First-principles data

OH- and H-passivated Si(100)-2×1 (one of each per dimer, OH lining one side of the row and H the other), Cl atom (bonded to Ta; one of 5 alike) of intact adsorbed TaCl5, adsorbate coverage of 0.85 per nm² / r2SCAN on r2SCAN+rVV10 geometries / atoms-in-molecules (AIM) charge on Cl in the ground state -0.57 e / final-state Bader charge of Cl, including the core-hole charge 0.05 e / number of electrons gained by the adsorbate on core-hole formation from Bader analysis, which overestimates the charge transfer 0.12 / spread of the Cl 2p3/2 initial-state shifts across like atoms (highest minus lowest) 0.45 eV
clean Ir(111) surface, Cl atom (bonded to 3 Ir of the surface) of reacted SiMeCl3 (split into CH3Cl2Si (on Ir) and Cl (on Ir)), adsorbate coverage of 0.98 per nm² / r2SCAN on r2SCAN+rVV10 geometries (remark: other products may be lower) / atoms-in-molecules (AIM) charge on Cl in the ground state -0.37 e / final-state Bader charge of Cl, including the core-hole charge 0.00 e / number of electrons gained by the adsorbate on core-hole formation from Bader analysis, which overestimates the charge transfer 0.67
clean W(110) surface, Cl atom (bonded to 3 W of the surface; one of 3 alike) of reacted MoCl5 (split into Cl2Mo (on W) and 3 × Cl (on W)), adsorbate coverage of 0.88 per nm² / r2SCAN on r2SCAN+rVV10 geometries (remark: other products may be lower) / atoms-in-molecules (AIM) charge on Cl in the ground state -0.63 e / final-state Bader charge of Cl, including the core-hole charge -0.12 e / number of electrons gained by the adsorbate on core-hole formation from Bader analysis, which overestimates the charge transfer 0.56 / spread of the Cl 2p3/2 initial-state shifts across like atoms (highest minus lowest) 0.07 eV
bare, unpassivated (100) TiN, Cl atom (in Cl3Si; bonded to Si, and to Ti of the surface; one of 2 alike) of reacted SiCl4 (split into Cl3Si (on Ti) and Cl (on Ti)), adsorbate coverage of 0.86 per nm² / r2SCAN on r2SCAN+rVV10 geometries (remark: other products may be lower) / atoms-in-molecules (AIM) charge on Cl in the ground state -0.75 e / final-state Bader charge of Cl, including the core-hole charge -0.07 e / number of electrons gained by the adsorbate on core-hole formation from Bader analysis, which overestimates the charge transfer 0.46
bare, unpassivated (110) RuAl, Cl atom (in Cl4Ta; bonded to Ta, and to Ru of the surface) of reacted TaCl5 (split into Cl4Ta (on Al and Ru) and Cl (on Al and Ru)), adsorbate coverage of 1.00 per nm² / r2SCAN on r2SCAN+rVV10 geometries (remark: other products may be lower) / atoms-in-molecules (AIM) charge on Cl in the ground state -0.52 e / final-state Bader charge of Cl, including the core-hole charge -0.02 e / number of electrons gained by the adsorbate on core-hole formation from Bader analysis, which overestimates the charge transfer 0.69
clean Ru(0001) surface, Cl atom (in Cl2Si; bonded to Si) of reacted Si2Cl6 (split into ClSi (on Ru), 3 × Cl (on Ru) and Cl2Si (on Ru)), adsorbate coverage of 0.99 per nm² / r2SCAN on r2SCAN+rVV10 geometries (remark: other products may be lower) / atoms-in-molecules (AIM) charge on Cl in the ground state -0.74 e / final-state Bader charge of Cl, including the core-hole charge -0.06 e / number of electrons gained by the adsorbate on core-hole formation from Bader analysis, which overestimates the charge transfer 0.95
CoSi2(111) (bare, Si-Co-Si termination), Cl atom (bonded to Mo, and to Si of the surface) of intact adsorbed MoO2Cl2, adsorbate coverage of 0.91 per nm² / r2SCAN on r2SCAN+rVV10 geometries (remark: partly dissociated, with a bond stretched by over 18%) / atoms-in-molecules (AIM) charge on Cl in the ground state -0.69 e / final-state Bader charge of Cl, including the core-hole charge -0.06 e / number of electrons gained by the adsorbate on core-hole formation from Bader analysis, which overestimates the charge transfer 0.55
amorphous Al2O3 with 7.2 OH per nm², Cl atom (bonded to Hf, and to Al of the surface) of intact adsorbed HfCl4, coverage 0.90 per nm² / r2SCAN on r2SCAN+rVV10 geometries (remark: one small patch, and a learned potential made the glass; the surface is metastable, as it has a lower form; a bond of the surface opens) / atoms-in-molecules (AIM) charge on Cl in the ground state -0.74 e / final-state Bader charge of Cl, including the core-hole charge 0.01 e / number of electrons gained by the adsorbate on core-hole formation from Bader analysis, which overestimates the charge transfer 0.15
pristine (001) facet of m-HfO2, Cl atom (bonded to 2 Hf of the surface) of reacted BCl3 (split into BCl2 (on Hf and O) and Cl (on Hf)), adsorbate coverage of 0.95 per nm² / r2SCAN on r2SCAN+rVV10 geometries (remark: the surface is metastable, as it has a lower form; other products may be lower) / atoms-in-molecules (AIM) charge on Cl in the ground state -0.67 e / final-state Bader charge of Cl, including the core-hole charge 0.05 e / number of electrons gained by the adsorbate on core-hole formation from Bader analysis, which overestimates the charge transfer 0.24
clean Cu(111) surface, Cl atom (in Cl4Mo; bonded to Mo, and to 2 Cu of the surface; one of 2 alike) of the adsorbed product of the step MoCl5 → MoCl4* + Cl*, adsorbate coverage of 1.14 per nm² / r2SCAN on r2SCAN+rVV10 geometries (remark: the product may have lower forms) / atoms-in-molecules (AIM) charge on Cl in the ground state -0.58 e / final-state Bader charge of Cl, including the core-hole charge -0.04 e / number of electrons gained by the adsorbate on core-hole formation from Bader analysis, which overestimates the charge transfer 0.62
clean NiSi(010) slab (Miller indices referred to the Pnma cell with b shortest), Cl atom (in Cl4Mo; bonded to Mo, and to 2 Ni of the surface) of reacted MoCl5 (split into Cl4Mo (on Ni and Si) and Cl (on Si)), adsorbate coverage of 0.89 per nm² / r2SCAN on r2SCAN+rVV10 geometries (remark: the thin slab distorts; the surface is metastable, as it has a lower form; other products may be lower) / atoms-in-molecules (AIM) charge on Cl in the ground state -0.58 e / final-state Bader charge of Cl, including the core-hole charge -0.04 e / number of electrons gained by the adsorbate on core-hole formation from Bader analysis, which overestimates the charge transfer 0.62
α-cristobalite SiO2(101) with 4.9 single silanols per nm², Cl atom (in C3H7Cl2HfO; bonded to Hf; accepting an H bond from O; one of 2 alike) of the adsorbed product of the step O-HfCl3* + iPrOH → O-HfCl2(OiPr)* + HCl (earlier: HfCl4 binds at O-H and loses Cl as HCl), coverage 0.61 per nm² / r2SCAN on r2SCAN+rVV10 geometries (remark: the product may have lower forms) / atoms-in-molecules (AIM) charge on Cl in the ground state -0.66 e / final-state Bader charge of Cl, including the core-hole charge 0.08 e / number of electrons gained by the adsorbate on core-hole formation from Bader analysis, which overestimates the charge transfer 0.14 / spread of the Cl 2p3/2 initial-state shifts across like atoms (highest minus lowest) 0.05 eV
clean Rh(111) surface, Cl atom (bonded to Al) of intact adsorbed AlCl3, adsorbate coverage of 1.01 per nm² / r2SCAN on r2SCAN+rVV10 geometries (remark: at best metastable, as a reacted form is lower) / atoms-in-molecules (AIM) charge on Cl in the ground state -0.79 e / final-state Bader charge of Cl, including the core-hole charge -0.03 e / number of electrons gained by the adsorbate on core-hole formation from Bader analysis, which overestimates the charge transfer 0.48
monoclinic zirconium(IV) oxide, nearest-neighbor Cl_O–C_O pair, charge -1, on the O site with 4 Zr at 2.15 to 2.27 Å and the O site with 3 Zr at 2.05 to 2.16 Å, atom: Cl with 4 Zr at 2.43 to 2.93 Å, 7 O at 2.60 to 3.05 Å and 1 C at 2.82 Å, part of the defect / r²SCAN / QTAIM atomic charge of Cl in the ground state -0.69 e
bare Mo(110), Cl atom (bonded to 3 Mo of the surface) of reacted AlMe2Cl (split into C2H6Al (on Mo) and Cl (on Mo)), coverage 0.89 per nm² / r2SCAN on r2SCAN+rVV10 geometries (remark: other products may be lower) / atoms-in-molecules (AIM) charge on Cl in the ground state -0.66 e / final-state Bader charge of Cl, including the core-hole charge -0.13 e / number of electrons gained by the adsorbate on core-hole formation from Bader analysis, which overestimates the charge transfer 0.52
pristine anatase TiO2(101), Cl atom (bonded to Ti of the surface) of the adsorbed product of the step MoO2Cl* → MoO2* + Cl* (earlier: MoO2Cl2 dissociates at its bond to Cl), adsorbate coverage of 0.86 per nm² / r2SCAN on r2SCAN+rVV10 geometries (remark: the product may have lower forms) / atoms-in-molecules (AIM) charge on Cl in the ground state -0.52 e / final-state Bader charge of Cl, including the core-hole charge 0.10 e / number of electrons gained by the adsorbate on core-hole formation from Bader analysis, which overestimates the charge transfer 0.36
β-Si3N4(10-10) with 4.5 NH2 and 4.5 NH per nm², Cl atom (in Cl3Hf; bonded to Hf) of the adsorbed product of the step N-H* + HfCl4 → N-HfCl3* + HCl, coverage 0.76 per nm² / r2SCAN on r2SCAN+rVV10 geometries (remark: the product may have lower forms) / atoms-in-molecules (AIM) charge on Cl in the ground state -0.61 e / final-state Bader charge of Cl, including the core-hole charge 0.11 e / number of electrons gained by the adsorbate on core-hole formation from Bader analysis, which overestimates the charge transfer 0.21
a-InGaZnO4 with OH coverage of 6.9 nm⁻², Cl atom (bonded to Si) of intact adsorbed SiH2Cl2, adsorbate coverage of 0.86 per nm² / r2SCAN on r2SCAN+rVV10 geometries (remark: one small patch, and a learned potential made the glass; the surface is metastable, as it has a lower form; at best metastable, as a reacted form is lower) / atoms-in-molecules (AIM) charge on Cl in the ground state -0.76 e / final-state Bader charge of Cl, including the core-hole charge -0.03 e / number of electrons gained by the adsorbate on core-hole formation from Bader analysis, which overestimates the charge transfer 0.14
bare, unpassivated (110) NiAl, Cl atom (bonded to Ga, and to Al of the surface; one of 2 alike) of intact adsorbed GaCl3, adsorbate coverage of 1.08 per nm² / r2SCAN on r2SCAN+rVV10 geometries (remark: at best metastable, as a reacted form is lower) / atoms-in-molecules (AIM) charge on Cl in the ground state -0.72 e / final-state Bader charge of Cl, including the core-hole charge -0.08 e / number of electrons gained by the adsorbate on core-hole formation from Bader analysis, which overestimates the charge transfer 0.52
GaN(10-10) with coadsorbed NH2 and H, one on each first-layer Ga and N atom, respectively, Cl atom (in ClMoO2; bonded to Mo) of the adsorbed product of the step N-H* + MoO2Cl2 → N-MoO2Cl* + HCl, adsorbate coverage of 1.01 per nm² / r2SCAN on r2SCAN+rVV10 geometries (remark: the product may have lower forms) / atoms-in-molecules (AIM) charge on Cl in the ground state -0.62 e / final-state Bader charge of Cl, including the core-hole charge 0.06 e / number of electrons gained by the adsorbate on core-hole formation from Bader analysis, which overestimates the charge transfer 0.26